{"formula": "alpha-tellurium(IV) oxide", "case": "vanadium replacing Te", "xc": "DFT (r2SCAN)", "remark": "this charge state isn't settled", "Q_Bader(V), q = -1 [e]": 1.91}
{"formula": "rhombohedral lithium metaniobate", "sg": "R3c", "case": "vanadium replacing Nb", "xc": "DFT (r2SCAN)", "Q_Bader(V), q = +4 [e]": 2.30, "Q_Bader(V), q = +3 [e]": 2.31, "Q_Bader(V), q = +2 [e]": 2.33, "Q_Bader(V), q = 0 [e]": 2.35, "Q_Bader(V), q = -1 [e]": 2.21, "Q_Bader(V), q = -2 [e]": 2.00}